First-principles data

C3 Ga3 Hf2 Mo4 (space group No. 15)
functional: r2SCAN
electric field gradient Vzz at Hf: 1.85 ×10²¹ V/m²
EFG asymmetry parameter η at the Hf site: 0.65
magnitude of the Hf quadrupole coupling constant: 150 MHz
max. NQR freq. (Hf): 30.8 MHz

Ag1 Br3 H4 N1 (space group No. 115)
functional: r2SCAN
ρλ along the worst axis: 34.2 ×10⁻¹⁶ Ω m²